Calculated properties

compound  symmetry  experimental value  theory  result
Fe2HfIn  #51  -  DFT (r2SCAN)  ρλ along the worst axis 86.8 ×10⁻¹⁶ Ω m²
hafnium metal  #194  -  DFT (r2SCAN)  atomic volume 22.5 Å³ per atom
BaS2F10  #15  -  r2SCAN+rVV10  ΔEf -2.30 eV/atom
K2NiPd2O6  #12  -  r2SCAN+U  shear modulus 47.8 GPa; Young's modulus 123 GPa; Poisson's coefficient ν 0.29; density ρ 5.02 g cm⁻³; bulk modulus 92.1 GPa; universal anisotropic index 1.3
Ba2SrUO6  #225  Ba2SrUO6 (perovskite type): formation enthalpy = -3257.3 kJ/mol (298.15 K, solution calorimetry)  DFT (r2SCAN)  ΔE_hull 74 meV per atom; crystal binding energy relative to isolated atoms 6.11 eV/atom; density ρ 6.53 g cm⁻³; ΔHf (incl. SOC) -3.300 eV/atom
K2NaMnCl6  #87  -  r2SCAN+U+rVV10  calculated band gap Eg 0.73 eV
Tl3Mg2SbS6  #12  -  r2SCAN shifted to the HSE06 gap  refractive index at 31° from [001] at a wavelength of 589 nm 3.00; refractive index for 589 nm light polarised at an angle of 47° to the a-axis 3.11; refractive index n along [010] at λ = 589 nm 3.11
Na2ClF  P4/nmm  -  DFT (r2SCAN)  ΔEf -2.47 eV/atom
C11H9NO2  #2  -  r2SCAN+rVV10 shifted to the HSE06 gap  principal refractive index at 589 nm (28° from b) 1.55; refractive index for 589 nm light polarised at an angle of 42° to the a-axis 1.89; refractive index at 33° from [001] at a wavelength of 589 nm 3.32
MgCo5Ga4  #123  -  DFT (r2SCAN)  atomic volume 12.1 Å³ per atom
TiNb2Si6  #21  -  DFT (r2SCAN)  Ti 3d orbital occupancy per atom 3.1; centre of gravity of the occupied Ti 3d states with respect to the Fermi energy -2.02 eV; Nb 4d orbital occupancy per atom 4.6; centre of gravity of the occupied Nb 4d states with respect to the Fermi energy -2.81 eV; Si 3p orbital occupancy per atom 2.7; centre of gravity of the occupied Si 3p states with respect to the Fermi energy -4.09 eV
Ca2Ni3Zn  #194  -  DFT (r2SCAN)  wavelength of the reflectance dip 400 nm; dip reflectivity R_dip 49 %